We ran rev-vdW-DF2 on ordered TiSe₁.₂Te₀.₈ (space group P-3m1) (remark: doubtful: it includes the strain energy of another functional's geometry) and found that its energy of formation is -0.99 eV/atom.
When Y₄CSeS (space group Imma) is calculated with WC (remark: doubtful: it includes the strain energy of another functional's geometry), the energy of formation is -1.36 eV/atom.
We ran MACE-MPA-0 (machine-learned potential) on AgNi₂Pd₄Co (space group P4mm) and found that its energy of formation is 0.03 eV/atom.
We ran r2SCAN on GaCdCsP₂ (space group C2/m) and found that its energy of formation is -0.38 eV/atom.
When D022 Al₃Ta is calculated with PET-OMat-S (machine-learned potential), the energy of formation is -0.32 eV/atom. When it is measured, the formation enthalpy is -26.1 kcal/mol (298 K).
We ran r2SCAN on CaGa2AsPO7 (space group R3) and found that its energy of formation is -2.11 eV/atom.
We ran LAK on Pb3CdSe4 (space group I4/mmm) and found that its energy of formation is -0.68 eV/atom.
We ran HSE06 on AgHg₄ (space group I4/m) (remark: doubtful: it includes the strain energy of another functional's geometry) and found that its energy of formation is 0.06 eV/atom.
We ran vdW-DF3-opt1 on Ag6Cu (space group R-3) and found that its energy of formation is 0.05 eV/atom.
When Al₄In₂PSb₅ (space group P3m1) is calculated with vdW-DF-cx (remark: doubtful: it includes the strain energy of another functional's geometry), the energy of formation is -0.10 eV/atom.
When Ge3SSe2Te3 (space group P3m1) is calculated with rMS-RPBEl (remark: doubtful: it includes the strain energy of another functional's geometry), the energy of formation is 0.04 eV/atom.
We ran r2SCAN on ZrIn₃Y₃Te₈ (space group R-3m) and found that its energy of formation is -1.14 eV/atom.